Ta2Os5GeB2 in P4/mbm, No. 127, (100) slab
functional: PBEsol
specific surface energy: 3.17 J/m²

Ga2SiTe in I-42d, No. 122, (112) slab
functional: r2SCAN+rVV10
remark: may be polar
specific surface energy: 0.91 J/m²

Zr3Si2 in P4/mbm, No. 127, (100) slab
functional: r²SCAN
specific surface energy: 2.17 J/m²

Al3O4(OH) in P-1, No. 2, (010) slab
functional: r²SCAN
specific surface energy: 0.93 J/m²

LiTh2N3 in Immm, (112) surface
functional: r²SCAN
specific surface energy: 1.04 J/m²

TiS in P-6m2, (10-11) surface
functional: r²SCAN
specific surface energy: 1.57 J/m²

Er3NiRhSi4 in P-6, No. 174, (10-11) slab, without spin polarization
functional: r2SCAN+rVV10
specific surface energy: 1.78 J/m²

Na2Co5O10 in C2/m, No. 12, (20-1) slab
functional: r2SCAN+U+rVV10
specific surface energy: 1.00 J/m²

TiVO4 in P21/m, (011) surface
functional: r2SCAN+rVV10
specific surface energy: 0.81 J/m²

Hf7AsO16 in P1, No. 1, (011) slab
functional: r²SCAN
specific surface energy: 1.28 J/m²

Nb4WCN4 in Amm2, No. 38, (011) slab
functional: r²SCAN
specific surface energy: 3.31 J/m²

Zr6ZnSb2 in P-62m, No. 189, (11-21) slab
functional: r²SCAN
specific surface energy: 1.64 J/m²